When AlCl adsorbed on hydroxylated α-cristobalite SiO₂(101) with 4.9 single Si–OH groups per nm² (intact molecule, surface coverage 0.61 nm^-2) is calculated with r²SCAN+rVV10 (remark: at best metastable, as a reacted form is lower in r2SCAN+rVV10), the d_min(Al_ads-O_surf) is 2.09 Å, the shortest O-H···Cl hydrogen bond length, from surface H to acceptor Cl is 2.37 Å and the largest change in d(Al–Cl) from the free to the adsorbed molecule is 0.084 Å.

We ran r²SCAN+rVV10 on Al₂Cl₆ bound to hydroxylated α-Al₂O₃(0001), areal density of bridging OH 15.3/nm² (intact molecule, surface coverage 0.73 nm^-2) (remark: partly dissociated, with a bond stretched by over 18%) and found that its d_min(Al_ads-O_surf) is 1.91 Å, its shortest O-H···Cl hydrogen bond length, from surface H to acceptor Cl is 2.13 Å and its largest change in d(Al–Cl) from the free to the adsorbed molecule is 3.280 Å.